{"formula": "ScRh2NiB", "sg": "P4/mmm", "case": "(110)-plane biaxial strain: +3%", "xc": "rev-vdW-DF2", "atomic volume [Å³ per atom]": 14}
{"formula": "TiCu2Al", "sg": "Fm-3m", "case": "(110) biaxial strain, ε∥ = +2%, ε⊥ = 0", "xc": "EAM (force field)", "remark": "without LO-TO splitting", "highest phonon wavenumber at q = 0 (without LO–TO splitting) [cm-1]": 234}
{"formula": "TiRuRhIn", "sg": "F-43m", "xc": "LDA", "atomic volume [Å³ per atom]": 15}
{"formula": "D019 Ni3In", "case": "-1.6% [1-100] uniaxial strain", "xc": "r2SCAN+rVV10", "D(E) averaged from about 0.2 eV below to about 0.2 eV above EF [states/eV per atom]": 0.846, "degree of spin polarisation around EF [%]": -61.34, "maximum site-projected spin moment [μB]": 0.338, "strain energy Es [meV atom⁻¹]": 1.809, "applied uniaxial stress (σ > 0 for tension) [GPa]": -2.911}
{"formula": "CoPd", "sg": "P4/mmm", "xc": "LDA (VWN)", "D(E) averaged from about 0.4 eV below to about 0.4 eV above EF [states/eV per atom]": 1.299, "degree of spin polarisation around EF [%]": -71.77, "maximum site-projected spin moment [μB]": 1.894, "measured": "CoPd (phase not stated): ordered moment = 2 μB (for Co, neutron diffraction)"}
{"formula": "Ir3Pb2Al", "sg": "P4/mmm", "xc": "GGA-PBEsol", "E_form [eV per atom]": 0.1}
{"formula": "Ba6SeSTe4", "sg": "C2/m", "xc": "r²SCAN", "calculated bandgap energy [eV]": 2.0}
{"formula": "CdHgZn2Te3Se", "sg": "Cm", "xc": "GGA-PBEsol", "atomic volume [Å³ per atom]": 29}